Relaxed structures from a DFT study of Ru substituting for Sc at the coincidence interface of Al3Sc(111) with N-terminated TiN(111)

They can include metastable forms and reference structures, such as a clean host or a free molecule. Learned potentials proposed many of the starting structures, and made any amorphous part.

A periodic cell (Al54N48RuSc17Ti36), relaxed in r2SCAN with the first 36 atoms held:
156
Lattice="8.6688 5.0049 0 -8.6688 5.0049 0 2.8896 -1.6683 21.8474" pbc="T T T"
Ti 1.438 -0.829 17.757
Ti -2.889 1.67 17.79
Ti -0.014 1.67 17.79
Ti 2.89 1.67 17.79
Ti 5.765 1.67 17.79
Ti -4.341 4.185 17.79
Ti -1.451 4.177 17.757
Ti 1.438 4.185 17.79
Ti 4.328 4.176 17.757
Ti 7.218 4.185 17.79
Ti 0.001 6.675 17.79
Ti 2.876 6.675 17.79
N 0.024 -0.012 19.089
N 2.853 -0.012 19.089
N -1.451 2.543 19.089
N 4.328 2.543 19.089
N -2.866 4.993 19.089
N -0.037 4.993 19.089
N 2.913 4.993 19.089
N 5.742 4.993 19.089
N 1.438 7.548 19.089
N -4.341 2.508 19.23
N 1.438 2.508 19.23
N 7.218 2.508 19.23
Al 1.438 0.788 20.223
Al -5.83 3.368 20.223
Al -2.852 3.368 20.223
Al -0.051 3.368 20.223
Al 2.928 3.368 20.223
Al 5.728 3.368 20.223
Al 8.707 3.368 20.223
Al -1.451 5.793 20.223
Al 4.328 5.793 20.223
Sc -1.451 0.84 20.412
Sc 4.328 0.84 20.412
Sc 1.438 5.845 20.412
Sc -1.452 0.848 0.833
Al 1.438 0.834 0.846
Al -5.795 3.355 0.846
Al -2.886 3.355 0.846
Al -0.019 3.356 0.837
Al 2.892 3.356 0.844
Al 5.764 3.356 0.843
Al -1.451 5.839 0.845
Al 4.328 5.841 0.84
Sc -4.341 5.852 0.849
Sc 1.438 5.853 0.833
Al 0.005 8.362 0.838
Al -2.892 1.683 3.221
Al -0.009 1.68 3.218
Al 2.891 1.684 3.243
Sc -7.229 4.188 3.207
Al -4.34 4.193 3.245
Sc -1.451 4.188 3.206
Al 1.44 4.19 3.218
Sc 4.329 4.187 3.193
Al 7.216 4.19 3.217
Al -2.902 6.687 3.243
Al -0.002 6.685 3.219
Al 2.88 6.689 3.221
Al 0.013 0.026 5.599
Al -1.468 2.533 5.599
Sc 1.398 2.546 5.577
Al 4.33 2.475 5.639
Al -0.025 5.031 5.599
Al 2.884 4.998 5.593
Al 5.772 4.999 5.59
Sc -1.409 7.55 5.576
Al 1.455 7.538 5.6
Sc 4.329 7.476 5.577
Al -5.732 5.06 5.666
Al -2.947 5.061 5.662
Al 1.557 0.869 7.948
Al 2.93 3.233 7.947
Al -5.73 3.395 7.939
Al -2.953 3.396 7.937
Al -1.575 5.873 7.947
Al 4.329 5.866 7.946
Sc -1.448 0.859 7.958
Al 5.728 3.232 7.95
Al 0.013 3.345 7.952
Sc 1.436 5.865 7.96
Al -0.027 8.349 7.953
Ru -4.35 5.611 8.303
Sc -1.442 4.172 10.21
Sc 4.328 4.199 10.219
Sc 1.428 9.178 10.209
Al 2.925 1.646 10.349
Al -2.939 6.653 10.348
Al -0.033 1.648 10.392
Al -2.842 1.653 10.389
Al -4.342 4.228 10.399
Al 1.444 4.213 10.385
Al 7.211 4.211 10.384
Al 0.02 6.654 10.393
Al 2.829 6.659 10.39
N -4.341 2.51 11.379
N 1.439 2.509 11.404
N 7.217 2.509 11.406
N -0.04 0.022 11.533
N 2.911 0.025 11.508
N -1.447 2.471 11.538
N 4.327 2.464 11.475
N -2.925 5.031 11.506
N 0.027 5.027 11.533
N 2.849 5.031 11.534
N 5.807 5.031 11.532
N 1.435 7.476 11.538
Ti 1.44 0.834 12.825
Ti 4.328 0.843 12.838
Ti -5.79 3.344 12.826
Ti -2.892 3.345 12.825
Ti -0.013 3.345 12.828
Ti 2.888 3.339 12.819
Ti 5.768 3.34 12.82
Ti 8.67 3.346 12.826
Ti -1.454 5.839 12.825
Ti 4.328 5.838 12.828
Ti -1.451 0.837 12.858
Ti 1.437 5.842 12.859
N 1.439 -0.829 14.047
N -1.452 4.176 14.046
N 4.328 4.174 14.043
N -2.902 1.677 14.063
N 0 1.676 14.063
N 2.879 1.677 14.059
N 5.776 1.676 14.059
N -4.341 4.172 14.058
N 1.439 4.168 14.063
N 7.216 4.168 14.063
N -0.014 6.681 14.063
N 2.888 6.683 14.063
Ti -0.006 0.005 15.311
Ti 2.886 0.007 15.303
Ti -4.341 2.507 15.309
Ti -1.452 2.509 15.307
Ti 1.439 2.509 15.309
Ti 4.328 2.506 15.305
Ti 7.217 2.509 15.309
Ti -2.899 5.011 15.303
Ti -0.008 5.01 15.31
Ti 2.885 5.009 15.304
Ti 5.771 5.009 15.307
Ti 1.439 7.513 15.307
N -1.452 0.84 16.567
N 1.44 0.846 16.552
N 4.328 0.84 16.567
N -5.779 3.34 16.552
N -2.902 3.34 16.552
N 0 3.338 16.553
N 2.879 3.338 16.552
N 5.778 3.339 16.552
N 8.656 3.338 16.554
N 1.439 5.844 16.567
N -1.452 5.851 16.552
N 4.328 5.853 16.553

A periodic cell (Al54N48RuSc17Ti36), relaxed in r2SCAN with the first 36 atoms held:
156
Lattice="8.6688 5.0049 0 -8.6688 5.0049 0 2.8896 -1.6683 21.8474" pbc="T T T"
Ti 1.438 -0.829 17.757
Ti -2.889 1.67 17.79
Ti -0.014 1.67 17.79
Ti 2.89 1.67 17.79
Ti 5.765 1.67 17.79
Ti -4.341 4.185 17.79
Ti -1.451 4.177 17.757
Ti 1.438 4.185 17.79
Ti 4.328 4.176 17.757
Ti 7.218 4.185 17.79
Ti 0.001 6.675 17.79
Ti 2.876 6.675 17.79
N 0.024 -0.012 19.089
N 2.853 -0.012 19.089
N -1.451 2.543 19.089
N 4.328 2.543 19.089
N -2.866 4.993 19.089
N -0.037 4.993 19.089
N 2.913 4.993 19.089
N 5.742 4.993 19.089
N 1.438 7.548 19.089
N -4.341 2.508 19.23
N 1.438 2.508 19.23
N 7.218 2.508 19.23
Al 1.438 0.788 20.223
Al -5.83 3.368 20.223
Al -2.852 3.368 20.223
Al -0.051 3.368 20.223
Al 2.928 3.368 20.223
Al 5.728 3.368 20.223
Al 8.707 3.368 20.223
Al -1.451 5.793 20.223
Al 4.328 5.793 20.223
Sc -1.451 0.84 20.412
Sc 4.328 0.84 20.412
Sc 1.438 5.845 20.412
Sc -1.446 0.84 0.808
Al 1.441 0.828 0.821
Al -5.798 3.35 0.811
Al -2.88 3.348 0.821
Al -0.015 3.349 0.823
Al 2.896 3.348 0.82
Al 5.762 3.35 0.813
Sc -4.339 5.844 0.805
Al -1.446 5.828 0.82
Sc 1.441 5.84 0.808
Al 4.332 5.831 0.816
Al 0.009 8.351 0.817
Sc 4.348 4.184 3.138
Sc 1.442 9.161 3.139
Al -2.875 1.669 3.181
Al 0.009 1.682 3.18
Al 2.877 1.677 3.171
Al -4.333 4.176 3.164
Sc -1.458 4.179 3.163
Al 1.44 4.158 3.181
Al 7.222 4.175 3.164
Al -2.891 6.671 3.164
Al 0.01 6.663 3.182
Al 2.887 6.676 3.16
Al 4.367 2.469 5.448
Al -5.732 5 5.446
Al 8.615 5.007 5.448
Al 2.865 5.053 5.448
Sc -4.335 2.506 5.514
Al -1.461 2.51 5.528
Al -0.012 5.019 5.528
Al 5.779 5.01 5.546
Sc -1.444 7.511 5.514
Al 1.441 7.51 5.545
Sc 1.447 2.504 5.608
Al -2.894 5.01 5.564
Al 1.449 0.434 7.583
Al 3.241 3.541 7.585
Sc -1.354 0.862 7.928
Al 5.877 3.355 7.927
Al -0.325 3.528 7.854
Sc 1.471 5.754 7.927
Sc -4.422 5.897 7.934
Al 4.422 5.915 7.922
Al -0.02 8.235 7.921
Al 2.929 8.254 7.93
Al -2.941 3.388 7.962
Al -1.513 5.864 7.963
Ru 1.534 2.454 8.78
Sc 4.254 4.137 10.184
Sc -7.232 4.266 10.183
Al -2.777 1.701 10.416
Al 7.206 4.242 10.397
Al -4.256 4.254 10.422
Al -2.917 6.571 10.421
Al 0.033 6.567 10.416
Al 2.824 6.662 10.396
Al -0.065 1.763 10.492
Al 1.335 4.189 10.491
Al 2.884 1.677 10.561
N -4.321 2.52 11.34
N 7.221 2.492 11.338
N -0.039 0.036 11.538
N 2.843 5.029 11.536
N 5.793 5.024 11.503
N 1.44 7.495 11.502
N 2.913 0.028 11.553
N -1.449 2.462 11.611
N 4.327 2.477 11.554
N -2.952 5.046 11.601
N 0.039 5.038 11.612
N 1.424 2.521 11.722
Ti -5.784 3.35 12.828
Ti 5.77 3.342 12.829
Ti 8.67 3.336 12.82
Ti -2.866 3.365 12.796
Ti -1.454 5.81 12.796
Ti 4.34 5.845 12.82
Ti 1.419 0.831 12.885
Ti 4.305 0.856 12.9
Ti -0.047 3.367 12.854
Ti 2.883 3.367 12.884
Ti 7.215 5.814 12.883
Ti 1.466 5.865 12.882
N -2.901 1.684 14.06
N -0.017 1.678 14.094
N 2.87 1.683 14.106
N 5.78 1.679 14.064
N -4.34 4.17 14.065
N -1.464 4.186 14.067
N 1.433 4.187 14.095
N 4.34 4.187 14.065
N 7.219 4.156 14.072
N 10.105 4.163 14.066
N -0.016 6.681 14.06
N 2.902 6.691 14.072
Ti 2.881 0.002 15.331
Ti -1.462 2.51 15.321
Ti 1.44 2.508 15.333
Ti 4.332 2.514 15.331
Ti 7.216 2.516 15.314
Ti -2.897 5.013 15.305
Ti -0.012 5.022 15.322
Ti 2.892 5.026 15.33
Ti 5.773 5.009 15.31
Ti 8.655 4.999 15.327
Ti 1.442 7.517 15.309
Ti 4.322 7.511 15.313
N -1.452 0.84 16.573
N 1.434 0.845 16.563
N 4.327 0.841 16.573
N -5.778 3.336 16.561
N -2.907 3.343 16.56
N -0.005 3.343 16.562
N 2.879 3.345 16.564
N 5.783 3.342 16.561
N 8.658 3.332 16.561
N 1.438 5.847 16.573
N -1.456 5.856 16.559
N 4.336 5.856 16.562

A slab (Al54N48RuSc17Ti36), relaxed in r2SCAN with the first 36 atoms held:
156
Lattice="8.6688 5.0049 0 -8.6688 5.0049 0 0 0 33.49" pbc="T T F"
Ti -2.889 1.67 12.505
Ti -0.014 1.67 12.505
Ti 2.89 1.67 12.505
Ti -7.231 4.176 12.472
Ti -4.341 4.185 12.505
Ti -1.452 4.176 12.472
Ti 1.438 4.185 12.505
Ti 4.328 4.176 12.472
Ti 7.217 4.185 12.505
Ti -2.904 6.675 12.505
Ti 0.001 6.675 12.505
Ti 2.876 6.675 12.505
N -1.452 2.543 13.804
N 4.328 2.543 13.804
N -8.645 4.993 13.804
N -5.816 4.993 13.804
N -2.866 4.993 13.804
N -0.037 4.993 13.804
N 2.913 4.993 13.804
N 5.742 4.993 13.804
N 1.438 7.548 13.804
N -4.341 2.508 13.945
N 1.438 2.508 13.945
N -1.451 7.513 13.945
Al -5.83 3.368 14.939
Al -2.852 3.368 14.939
Al -0.051 3.368 14.939
Al 2.928 3.368 14.939
Al 5.728 3.368 14.939
Al -7.231 5.793 14.939
Al -1.451 5.793 14.939
Al 4.328 5.793 14.939
Al 0.038 8.373 14.939
Sc -1.452 0.84 15.127
Sc -4.341 5.845 15.127
Sc 1.438 5.845 15.127
N -0.006 0.004 6.502
N -4.341 2.507 6.503
N -1.451 2.507 6.502
N 1.439 2.507 6.503
N 4.328 2.507 6.502
N -5.786 5.009 6.502
N -2.895 5.009 6.502
N -0.006 5.009 6.502
N 2.884 5.009 6.502
N 5.773 5.009 6.502
N -1.451 7.512 6.503
N 1.439 7.512 6.502
Ti -1.451 0.839 7.33
Ti 1.439 0.838 7.332
Ti -5.785 3.341 7.332
Ti -2.895 3.341 7.332
Ti -0.006 3.341 7.332
Ti 2.884 3.341 7.332
Ti 5.773 3.341 7.332
Ti -4.34 5.843 7.33
Ti -1.451 5.843 7.332
Ti 1.439 5.844 7.33
Ti 4.328 5.843 7.332
Ti -0.006 8.346 7.332
N -2.896 1.673 8.868
N -0.007 1.673 8.868
N 2.884 1.673 8.868
N -7.23 4.176 8.867
N -4.341 4.176 8.868
N -1.451 4.176 8.867
N 1.439 4.176 8.868
N 4.328 4.176 8.867
N 7.218 4.176 8.868
N -2.896 6.678 8.868
N -0.006 6.678 8.868
N 2.883 6.678 8.868
Ti -0.008 0.007 10.025
Ti -4.341 2.508 10.034
Ti -1.451 2.506 10.025
Ti 1.439 2.508 10.033
Ti 4.328 2.506 10.025
Ti -5.783 5.011 10.025
Ti -2.897 5.012 10.025
Ti -0.004 5.011 10.025
Ti 2.882 5.012 10.025
Ti 5.775 5.011 10.025
Ti -1.451 7.513 10.033
Ti 1.439 7.511 10.025
N -1.451 0.84 11.29
N 1.438 0.844 11.277
N -5.782 3.34 11.276
N -2.9 3.34 11.276
N -0.002 3.34 11.276
N 2.879 3.34 11.277
N 5.777 3.34 11.276
N -4.341 5.845 11.29
N -1.451 5.849 11.277
N 1.438 5.845 11.29
N 4.328 5.849 11.277
N -0.01 8.345 11.277
Al -2.907 1.681 17.4
Al 0.002 1.681 17.401
Al 2.874 1.681 17.402
Sc -7.231 4.18 17.386
Al -4.34 4.164 17.398
Sc -1.45 4.177 17.386
Al 1.438 4.166 17.401
Sc 4.326 4.176 17.386
Al -2.885 6.686 17.398
Al -0.016 6.688 17.4
Al 2.893 6.688 17.398
Al -1.453 9.169 17.397
Sc -4.342 2.51 19.748
Sc -1.452 7.515 19.749
Al -0.008 0.006 19.769
Al -1.454 2.509 19.771
Sc 1.438 2.51 19.75
Al 4.329 2.509 19.771
Al -5.786 5.011 19.77
Al -2.894 5.01 19.773
Al -0.008 5.014 19.771
Al 2.883 5.014 19.77
Al 5.767 5.011 19.774
Al 1.438 7.519 19.773
Sc -1.449 0.845 22.136
Al 1.437 0.837 22.128
Al -5.79 3.344 22.125
Al -2.895 3.35 22.125
Al -0.014 3.349 22.124
Al 2.889 3.349 22.125
Al 5.771 3.349 22.127
Al -1.456 5.846 22.129
Sc 1.436 5.843 22.136
Al 4.33 5.846 22.128
Sc -4.346 5.851 22.137
Al -0.004 8.349 22.127
Al -2.865 1.666 24.528
Al -0.014 1.674 24.496
Al 2.885 1.675 24.497
Al -4.35 4.217 24.525
Sc -1.466 4.189 24.475
Al 1.437 4.191 24.491
Sc 4.339 4.189 24.476
Al 7.222 4.217 24.528
Al -2.931 6.672 24.531
Al 0.018 6.662 24.53
Al 2.854 6.66 24.526
Sc 1.436 9.169 24.477
Ru 1.434 2.523 26.386
Sc -4.345 2.517 26.798
Sc -1.455 7.522 26.806
Al 0.011 0.091 26.936
Al -1.383 2.498 26.932
Al 4.253 2.497 26.939
Al 0.045 4.961 26.93
Al 2.827 4.96 26.928
Al -5.812 5.094 26.94
Al -2.945 5.045 26.982
Al 5.816 5.048 26.982
Al 1.436 7.463 26.977

A slab (Al54N48RuSc17Ti36), relaxed in r2SCAN with the first 36 atoms held:
156
Lattice="8.6688 5.0049 0 -8.6688 5.0049 0 0 0 33.49" pbc="T T F"
Ti -2.889 1.67 12.505
Ti -0.014 1.67 12.505
Ti 2.89 1.67 12.505
Ti -7.231 4.176 12.472
Ti -4.341 4.185 12.505
Ti -1.452 4.176 12.472
Ti 1.438 4.185 12.505
Ti 4.328 4.176 12.472
Ti 7.217 4.185 12.505
Ti -2.904 6.675 12.505
Ti 0.001 6.675 12.505
Ti 2.876 6.675 12.505
N -1.452 2.543 13.804
N 4.328 2.543 13.804
N -8.645 4.993 13.804
N -5.816 4.993 13.804
N -2.866 4.993 13.804
N -0.037 4.993 13.804
N 2.913 4.993 13.804
N 5.742 4.993 13.804
N 1.438 7.548 13.804
N -4.341 2.508 13.945
N 1.438 2.508 13.945
N -1.451 7.513 13.945
Al -5.83 3.368 14.939
Al -2.852 3.368 14.939
Al -0.051 3.368 14.939
Al 2.928 3.368 14.939
Al 5.728 3.368 14.939
Al -7.231 5.793 14.939
Al -1.451 5.793 14.939
Al 4.328 5.793 14.939
Al 0.038 8.373 14.939
Sc -1.452 0.84 15.127
Sc -4.341 5.845 15.127
Sc 1.438 5.845 15.127
N -0.006 0.004 6.502
N -4.341 2.507 6.503
N -1.451 2.507 6.502
N 1.439 2.507 6.503
N 4.328 2.507 6.502
N -5.786 5.009 6.502
N -2.896 5.009 6.502
N -0.006 5.009 6.502
N 2.884 5.009 6.502
N 5.773 5.009 6.502
N -1.451 7.512 6.503
N 1.439 7.512 6.502
Ti -1.451 0.839 7.33
Ti 1.439 0.838 7.331
Ti -5.785 3.341 7.331
Ti -2.895 3.341 7.331
Ti -0.006 3.341 7.331
Ti 2.884 3.341 7.331
Ti 5.773 3.341 7.331
Ti -4.341 5.844 7.33
Ti -1.451 5.843 7.331
Ti 1.439 5.844 7.33
Ti 4.328 5.843 7.331
Ti -0.006 8.346 7.331
N -2.896 1.673 8.867
N -0.007 1.673 8.867
N 2.884 1.673 8.867
N -7.23 4.176 8.866
N -4.341 4.176 8.868
N -1.451 4.176 8.866
N 1.439 4.176 8.868
N 4.328 4.176 8.866
N 7.218 4.176 8.868
N -2.896 6.678 8.867
N -0.006 6.678 8.867
N 2.883 6.678 8.867
Ti -0.008 0.007 10.024
Ti -4.341 2.508 10.033
Ti -1.451 2.506 10.025
Ti 1.439 2.508 10.033
Ti 4.328 2.506 10.025
Ti -5.783 5.011 10.025
Ti -2.897 5.012 10.024
Ti -0.004 5.011 10.025
Ti 2.882 5.012 10.024
Ti 5.775 5.011 10.024
Ti -1.451 7.513 10.033
Ti 1.439 7.511 10.025
N -1.451 0.84 11.29
N 1.438 0.844 11.277
N -5.782 3.34 11.276
N -2.9 3.34 11.276
N -0.003 3.34 11.276
N 2.879 3.34 11.277
N 5.777 3.34 11.276
N -4.341 5.845 11.29
N -1.451 5.849 11.277
N 1.438 5.845 11.29
N 4.328 5.849 11.277
N -0.01 8.345 11.277
Al -2.909 1.681 17.4
Al 0.005 1.682 17.397
Al 2.872 1.682 17.4
Sc -7.231 4.179 17.385
Al -4.344 4.163 17.399
Sc -1.452 4.178 17.391
Al 1.439 4.164 17.398
Sc 4.327 4.178 17.384
Al -2.886 6.69 17.4
Al -0.017 6.69 17.401
Al 2.893 6.688 17.398
Al -1.452 9.17 17.398
Sc 1.431 2.513 19.749
Al -0.01 0.006 19.766
Sc -4.338 2.513 19.75
Al -1.453 2.517 19.776
Al 4.324 2.51 19.767
Al -5.789 5.014 19.767
Al -2.893 5.009 19.775
Al -0.013 5.009 19.776
Al 2.882 5.014 19.767
Al 5.772 5.011 19.768
Sc -1.452 7.508 19.751
Al 1.439 7.516 19.768
Al 1.432 0.858 22.142
Al -5.774 3.341 22.14
Al 2.866 3.341 22.139
Al -2.882 3.356 22.127
Al -0.024 3.355 22.123
Al -1.455 5.829 22.127
Sc 7.215 5.831 22.124
Sc -4.36 5.857 22.125
Sc 1.449 5.857 22.125
Al 4.328 5.863 22.143
Al -2.889 8.341 22.14
Al -0.019 8.34 22.14
Ru -1.445 4.174 24.103
Al -2.851 1.75 24.516
Al -0.059 1.752 24.514
Sc -7.232 4.183 24.454
Al -4.251 4.187 24.515
Al 1.343 4.189 24.513
Sc 4.32 4.181 24.456
Al 7.212 4.234 24.527
Al -2.861 6.6 24.517
Al -0.051 6.603 24.518
Al -5.747 6.659 24.529
Al 2.837 6.658 24.529
Sc 1.478 2.49 26.85
Al -1.456 2.595 26.823
Al -2.831 4.977 26.825
Al -0.082 4.977 26.823
Al -0.034 0.05 26.913
Al -5.75 5.016 26.92
Al 2.836 5.016 26.916
Al 5.785 5.052 26.911
Al -4.325 7.493 26.917
Al 1.413 7.489 26.913
Sc 4.278 7.495 26.851
Sc -1.458 7.575 26.851
